DFT results

Compound; Space group; System; Theory; Remark; Result
BaFe2S3; Cmcm, No. 63; (110) facet, t_film = 6.6 Å; DFT-PBEsol; doubtful; "avg. NN distance r_NN 2.299 Å; film thickness (nucleus to nucleus) 5.387 Å; shortest nearest-neighbor distance 2.136 Å"
PtNiSi; F-43m; (110) surface, 5.8 Å film; DFT-PBEsol; -; "avg. NN distance r_NN 2.332 Å; film thickness (nucleus to nucleus) 3.899 Å; shortest nearest-neighbor distance 2.307 Å"
HfZrNbN3; Imm2; (010) surface, 9.0 Å film; DFT-PBE; -; "avg. NN distance r_NN 2.204 Å; film thickness (nucleus to nucleus) 7.081 Å; shortest nearest-neighbor distance 2.134 Å"
α-Ga2O3; R-3c, No. 167; (0001) facet, t_film = 9.0 Å; DFT-PBEsol; -; "avg. NN distance r_NN 1.877 Å; film thickness (nucleus to nucleus) 6.844 Å; shortest nearest-neighbor distance 1.779 Å"
Bi2PV3C6; -; nanosheet; DFT-PBEsol; -; "avg. NN distance r_NN 1.941 Å; thickness between the outermost atoms 3.544 Å; unit-cell edge length a 5.587 Å; average distance from Bi to its 3 nearest neighbors 2.298 Å; average distance from P to its 3 nearest neighbors 1.824 Å"
ordered Pt2Ge0.5Si0.5; C2/m, No. 12; (100) facet, t_film = 13.3 Å; DFT-PBEsol; -; "avg. NN distance r_NN 2.426 Å; film thickness (nucleus to nucleus) 11.06 Å; shortest nearest-neighbor distance 2.343 Å"
CeNiAs; P63/mmc, No. 194; (11-20) facet, t_film = 6.1 Å; DFT-PBEsol; -; "avg. NN distance r_NN 2.500 Å; film thickness (nucleus to nucleus) 4.277 Å; shortest nearest-neighbor distance 2.278 Å"
orthorhombic ZnSiN2; -; (100) facet, t_film = 13.1 Å; DFT-PBEsol; -; "avg. NN distance r_NN 1.774 Å; film thickness (nucleus to nucleus) 11.61 Å; shortest nearest-neighbor distance 1.644 Å"
ordered MnGa0.5Al0.5; Pmmm, No. 47; (110) facet, t_film = 6.5 Å; DFT-PBE; -; "avg. NN distance r_NN 2.617 Å; film thickness (nucleus to nucleus) 4.738 Å; shortest nearest-neighbor distance 2.600 Å"
rhombohedral Bi; -; (11-20) facet, t_film = 9.2 Å; DFT-PBE; -; "avg. NN distance r_NN 3.063 Å; film thickness (nucleus to nucleus) 6.702 Å; shortest nearest-neighbor distance 3.059 Å"
ordered Hf0.5Zr0.5; P-6m2, No. 187; (11-20) facet, t_film = 6.4 Å; DFT-PBE; -; "avg. NN distance r_NN 3.013 Å; film thickness (nucleus to nucleus) 4.524 Å; shortest nearest-neighbor distance 3.011 Å"
Ta2TiVC4; C2/m, No. 12; (010) facet, t_film = 6.1 Å; DFT-PBEsol; -; "avg. NN distance r_NN 2.051 Å; film thickness (nucleus to nucleus) 4.623 Å; shortest nearest-neighbor distance 1.942 Å"
Ba2TiO4; I4/mmm, No. 139; (001) facet, t_film = 13.5 Å; DFT-PBE; -; "avg. NN distance r_NN 2.216 Å; film thickness (nucleus to nucleus) 10.66 Å; shortest nearest-neighbor distance 1.945 Å"
Zr3CN2; P-3m1, No. 164; (10-10) facet, t_film = 11.3 Å; DFT-PBEsol; -; "avg. NN distance r_NN 2.178 Å; film thickness (nucleus to nucleus) 9.939 Å; shortest nearest-neighbor distance 2.024 Å"
Cd2P3Cl; C2/c, No. 15; (001) facet, t_film = 11.3 Å; DFT-PBE; -; "avg. NN distance r_NN 2.410 Å; film thickness (nucleus to nucleus) 10.49 Å; shortest nearest-neighbor distance 2.158 Å"
ordered Ge0.5Si0.5O2; C2/m, No. 12; (100) facet, t_film = 8.7 Å; DFT-PBEsol; -; "avg. NN distance r_NN 1.781 Å; film thickness (nucleus to nucleus) 7.519 Å; shortest nearest-neighbor distance 1.680 Å"